When PrRh2Ge2 [I4/mmm] is calculated with DFT-PBE, the formation energy is -0.9 eV/atom.
We ran DFT-PBE on orthorhombic Li2CoF4 [Cmmm] and found that its formation energy is -2.4 eV/atom.